formula, symmetry, system, theory, remark, average electron effective mass [m_0]
Bi3GaO6, R3, -, DFT (PBE), -, 1.45
Al2Ga3InN6, "Cm, no. 8", -, r2SCAN meta-GGA, -, 0.22
h-boron nitride, "P6_3/mmc, no. 194", -1% biaxial strain in the (0001) plane, DFT-LDA, -, 0.50
tetragonal perovskite strontium zirconium trioxide, -, "+1.6% uniaxial strain along [001], other dimensions held", BLYP, -, 0.71
NbTaLi2O6, "R3, no. 146", "+1.6% uniaxial strain along [0001], other dimensions held", DFT (PBEsol), doubtful, 1.35
Sn3CdO4, -, free-standing 2D crystal, PW91, -, 2.45
Mg7ZnO8, P2/m, at 1.5 GPa, PBE+D3(BJ), -, 0.34
Ge2STe, "Pm, no. 6", +1.6% biaxial strain in the (100) plane, SCAN, -, 0.27
AlBN2, "Pmm2, no. 25", at 4 GPa, DFT-LDA, -, 0.59
In2GaAl3N6, P31m, -2.4% uniaxial strain along [0001], RPBE, -, 0.19
AlGa5As6, "Cm, no. 8", -, DFT (PBE), -, 0.03
MnTiBa2O6, "Fm-3m, no. 225", -, DFT (PBEsol), not the ground state; doubtful, 0.58